bare α-Al2O3(0001), surface Al atom (bonded to 3 O, and to Cl of the adsorbate; 0.4 Å above the adsorbate-free surface's top heavy atom; one of 2 alike) beside the adsorbed product of the step HfCl3* → HfCl2* + Cl* (earlier: HfCl4 dissociates at its bond to Cl), coverage 0.73 per nm²; r²SCAN+rVV10 (remark: the product may have lower forms); minimum Al–O bond length: 1.69 angstrom; d$_{max}$(Al–O): 1.80 angstrom; length of the Al-Cl bond to the adsorbed species: 2.27 angstrom